Q: What does phonons alone in r²SCAN, at 300 K give for C<sub>3</sub>Zr<sub>4</sub> (C2/m, no. 12) (spin-orbit: if heavy)?
A: The resistivity due to phonon scattering at room temperature, calculated with the r2SCAN functional and any correction for spin-orbit interaction is 23.22 micro-ohm cm and the electron mean free path λ at room temperature (r2SCAN, with any SOC correction) is 8.4 nm.

Q: What does r²SCAN give for the (10-11) surface of δ-MoN (P63mc)?
A: The surface formation energy is 2.33 J/m².